{"compound": "elementary step cyclo[CH2CH2CH2CH2CH2CH2CH2CH2]* → cyclo[CH2CH2CH2CH2CH2CH2CH2CH]* + H* on the Ir(111) surface", "method": "optB88-vdW//rev-vdW-DF2", "remark": "the same calculation in rev-vdW-DF2 missed its lab check", "activation barrier from the adsorbed reactant [eV]": 0.72, "energy of the transition state relative to the gas-phase reactant [eV]": -0.21}
{"compound": "the reaction CH2C* → CH2* + C* on Ru(10-15)", "method": "r2SCAN+rVV10//rev-vdW-DF2", "remark": "the same calculation in rev-vdW-DF2 missed its lab check", "activation barrier from the adsorbed reactant [eV]": 1.30}
{"compound": "dissociation of adsorbed AlCl2 into adsorbed AlCl and Cl on Mo(111)", "method": "RPBE//rev-vdW-DF2", "activation barrier from the adsorbed reactant [eV]": 0.12}
{"compound": "the reaction CHCHCHC* → CCHCHC* + H* on Rh(111)", "method": "r2SCAN+rVV10//rev-vdW-DF2", "remark": "the same calculation in rev-vdW-DF2 missed its lab check; the slab's lower magnetic state isn't used", "activation barrier from the adsorbed reactant [eV]": 0.30}
{"compound": "the reaction TiBr3* → TiBr2* + Br* on N/Ti-terminated TiN(100)", "method": "optB88-vdW//rev-vdW-DF2", "remark": "the same calculation in rev-vdW-DF2 missed its lab check", "activation barrier from the adsorbed reactant [eV]": 0.69}
{"compound": "CH3Cl* dissociation to CH3* + Cl* on the RhAl(110) surface exposing both Al and Rh", "method": "optB88-vdW//rev-vdW-DF2", "remark": "the same calculation in rev-vdW-DF2 missed its lab check", "activation barrier from the adsorbed reactant [eV]": 0.73, "energy of the transition state relative to the gas-phase reactant [eV]": 0.24}
{"compound": "reaction Ti(Cp)* → Ti(cyclo[CCHCHCHCH])* + H* on Si-terminated C54-TiSi2(111)", "method": "r2SCAN+rVV10//rev-vdW-DF2", "remark": "the same calculation in rev-vdW-DF2 missed its lab check; the barrier may be too low, as DFT didn't follow the whole path", "activation barrier from the adsorbed reactant [eV]": 1.97}
{"compound": "reaction Mo((CH3)3CN)2(N(CH3)2)2* → Mo((CH3)3CN)(N(CH3)2)2* + (CH3)3CN* on Si-terminated tetragonal MoSi2(112)", "method": "r2SCAN+rVV10//rev-vdW-DF2", "remark": "the same calculation in rev-vdW-DF2 missed its lab check; only an estimate, as no saddle converged", "activation barrier from the adsorbed reactant [eV]": 1.88, "energy of the transition state relative to the gas-phase reactant [eV]": -1.59}
{"compound": "dissociation of adsorbed CH3CO into adsorbed CH3C and O on Ni(111)", "method": "r2SCAN+rVV10//rev-vdW-DF2", "remark": "the same calculation in rev-vdW-DF2 missed its lab check", "activation barrier from the adsorbed reactant [eV]": 0.85}
{"compound": "*HCN → *CH + *N on Mo3Si(110) (Si-terminated)", "method": "RPBE//rev-vdW-DF2", "activation barrier from the adsorbed reactant [eV]": 0.92, "energy of the transition state relative to the gas-phase reactant [eV]": 0.25}
{"compound": "NH2* ⟶ NH* + H* at the Si-terminated (011) facet of IrSi (lattice constants b < a < c)", "method": "optB88-vdW//rev-vdW-DF2", "remark": "the same calculation in rev-vdW-DF2 missed its lab check", "activation barrier from the adsorbed reactant [eV]": 1.72}
{"compound": "Co(CO)2(NO)(ads) → Co(CO)(NO)(ads) + CO(ads) on mixed-terminated (Al/Co) CoAl(110)", "method": "rev-vdW-DF2", "remark": "this method missed its lab check", "activation barrier from the adsorbed reactant [eV]": 0.30}
{"compound": "reaction Mo((CH3)3CN)(NH2)* → Mo((CH3)3CN)(NH)* + H* on Mo/N-terminated β-Mo2N(001)", "method": "rev-vdW-DF2", "remark": "this method missed its lab check; the program warned about an electronic state", "activation barrier from the adsorbed reactant [eV]": 1.14}
{"compound": "reaction TaCp(NH)(CO)2* → TaCp(NH)(CO)* + CO* on N-terminated ε-TaN(10-11)", "method": "rev-vdW-DF2", "remark": "this method missed its lab check", "activation barrier from the adsorbed reactant [eV]": 0.37}
{"compound": "the reaction HCHO* → CH2* + O* on Sc/Si-terminated ScSi(010) (axes c < a < b)", "method": "rev-vdW-DF2", "remark": "this method missed its lab check", "activation barrier from the adsorbed reactant [eV]": 1.16, "energy of the transition state relative to the gas-phase reactant [eV]": -0.98}
{"compound": "*CH3CH(CH3)NCH → *CH3C(CH3)NCH + *H on CoSi2(111) (Si-terminated)", "method": "rev-vdW-DF2", "remark": "this method missed its lab check", "activation barrier from the adsorbed reactant [eV]": 1.07}
{"compound": "reaction cyclo[CH2CHCHCHCHCH]* → C6H6* + H* on Si-terminated Mo5Si3(110)", "method": "RPBE//rev-vdW-DF2", "activation barrier from the adsorbed reactant [eV]": 0.76}
{"compound": "the reaction CH3CH* → CH3* + CH* on Si-terminated PtSi(011) (axes b < a < c)", "method": "rev-vdW-DF2", "remark": "this method missed its lab check", "activation barrier from the adsorbed reactant [eV]": 2.29}
{"compound": "the reaction Si(CH3)(N(C(CH3)(NCH(CH3)2))(CH(CH3)2))* → SiN(C(CH3)(NCH(CH3)2))(CH(CH3)2)* + CH3* on Cu(111)", "method": "RPBE//rev-vdW-DF2", "activation barrier from the adsorbed reactant [eV]": 1.23}
{"compound": "reaction Cu(hfac)2* → Cu(hfac)* + hfac* on Al-terminated θ-CuAl2(001) precovered with 2.7 CH3 per nm²", "system": "1.83 nm² cell, hfac: hexafluoroacetylacetonate", "method": "r2SCAN+rVV10//rev-vdW-DF2", "remark": "the same calculation in rev-vdW-DF2 missed its lab check on clean surfaces' barriers; the surface itself rearranges; it may split as it lands; the saddle has no imaginary mode on a rigid slab", "activation barrier from the adsorbed reactant [eV]": 0.15}
{"compound": "Al(C2H5)3(ads) → Al(C2H5)2(ads) + C2H5(ads) on mixed-terminated (Al/Ni) NiAl(110)", "method": "RPBE//rev-vdW-DF2", "remark": "the reactant is unbound in this method, so this means little", "activation barrier from the adsorbed reactant [eV]": 0.26}
{"compound": "surface reaction AlClI3* → AlClI2* + I* on the Al-terminated γ-TiAl(110) surface", "method": "RPBE//rev-vdW-DF2", "remark": "a bond is so stretched that an adsorbate may be little more than its pieces; only an estimate, as no saddle converged", "activation barrier from the adsorbed reactant [eV]": 0.02}
{"compound": "dissociation of SiI3N(C(CH3)(NCH3))(CH3)* into SiI2N(C(CH3)(NCH3))(CH3)* and I* on Co/Si-terminated CoSi(100)", "method": "r2SCAN+rVV10//rev-vdW-DF2", "remark": "the same calculation in rev-vdW-DF2 missed its lab check; a lower, chelated state may have been missed; the saddle is mainly another motion than the bond's breaking; the slab's lower magnetic state isn't used", "activation barrier from the adsorbed reactant [eV]": 0.19}
{"compound": "Al(CH3CH(CH2)CH3)Br2* → Al(CH3CH(CH2)CH3)Br* + Br* on the Al-terminated Al3Ti(110) surface", "method": "optB88-vdW//rev-vdW-DF2", "remark": "the same calculation in rev-vdW-DF2 missed its lab check; the top lies below the separated reactants or products", "activation barrier from the adsorbed reactant [eV]": 0.10, "energy of the transition state relative to the gas-phase reactant [eV]": -1.93}